Compound  System  Functional  Remark  Adiabatic electron affinity (rearranged anion) [eV]
gaseous Al(OH2)  name: aquaaluminium  r2SCAN-D4//ωB97X-D3(BJ)  not checked against measurements; a structure keeps a stray imaginary mode; the neutral has a lower form; this method's vertical and adiabatic electronic energies are in an impossible order, so at least one is poor  2.84